DFT results

Ba7 Ca8 O32 Zn1 (space group P1)
functional: PBE0
calculated minimum vertical gap between the valence and conduction bands: 5.72 eV
ρ: 4.41 g/cm^3
E_hull (compound itself excluded from the hull): 79 meV/atom